Calculated properties

- pristine Mo(110), reaction SiH2(NEt2)2 → C8H21N2Si* + H* (by C-H scission; SiH2(NEt2)2 = bis(diethylamino)silane), 1.12 nm² surface unit cell: rev-vdW-DF2//r²SCAN+rVV10 (remark: r2SCAN+rVV10 missed its lab check on barriers) transition-state energy (relative to the separated reactants) -2.58 eV
- cubic PtAl in P2_13, free-standing 0.87 nm diameter [100] nanowire, periodic Al10Pt10 cell of 20 atoms, current parallel to the wire, at 300 K: RPBE on rescaled r²SCAN geometries (remark: not checked against measurements; very sensitive to the Fermi level) ballistic conductance 2.25 G₀, ballistic conductance per cross-sectional area 0.285 ×10¹⁵ S/m², ratio to the bulk's ballistic conductance per area 1.23, ratio to the bulk's conductivity (at the same constant relaxation time) 0.784
- gaseous GaCl(OPh), name: chloro(phenoxo)gallium: ωB97M-V//ωB97X-D3(BJ) (remark: not checked against measurements) adiabatic electron affinity 3.12 eV
- bare Pnma-NiSi(010) (shortest cell edge along b), C atom (bonded to O and Co, and to Ni of the surface) of intact adsorbed Co(CO)3(NO), adsorbate coverage of 0.89 per nm²: PBEsol ΔSCF on r²SCAN+rVV10 geometries (remark: its lab check passed, but had no case like this; the thin slab distorts; the surface is metastable, as it has a lower form; partly dissociated, with a bond stretched by over 18%; a bond of the surface opens) core-level C 1s binding energy (from the Fermi level, calibrated to one measured line) 286.03 eV